Computed values

According to HSE06+D3, Bi3Sb3Se4S2Te3 (space group P1) has a D_calc of 6.611 g/cm^3, a mean nearest-neighbour distance of 2.777 Å, a unit cell dimension a of 7.136 Å, a b lattice parameter of 7.150 Å, a cell parameter along the c axis of 10.23 Å and an average distance between Bi and its 6 nearest neighbours of 3.017 Å.
According to r2SCAN, Sc2IrRhPt2Zn2 (space group P-4m2) has a D_calc of 12.28 g/cm^3, a mean nearest-neighbour distance of 2.706 Å, an average distance between Rh and its 8 nearest neighbours of 2.709 Å and an average distance between Ir and its 8 nearest neighbours of 2.711 Å.
At the r2SCAN level, Al4SiN2S (space group Fmm2) shows a D_calc of 2.701 g/cm^3, a mean nearest-neighbour distance of 2.067 Å and an average distance between Si and its 4 nearest neighbours of 2.314 Å.
At the r2SCAN level, HgAg2SiSe2Te2 (space group Aem2) shows a D_calc of 6.179 g/cm^3, a mean nearest-neighbour distance of 2.509 Å, a unit cell dimension a of 8.859 Å, a b lattice parameter of 8.867 Å, a cell parameter along the c axis of 11.73 Å and an average distance between Ag and its 4 nearest neighbours of 2.742 Å.